Computed values

HSE06 run on zinc-blende GaAs, oxygen-sulfur pair (O(As)–S(As)), charge +1, spin 1/2, about Cs symmetry, nucleus: As with 4 Ga at 2.45 to 2.47 Å, 10.12 Å from the atom with the most spin (remark: this charge is never the stable one; the isotropic part lacks core polarization; in a test radical the isotropic part was over 25% off the all-electron value) finished: principal ⁷⁵As hyperfine value (smallest in size) = 4.54 MHz, principal ⁷⁵As hyperfine value (middle in size) = 4.59 MHz, principal ⁷⁵As hyperfine value (largest in size) = 8.93 MHz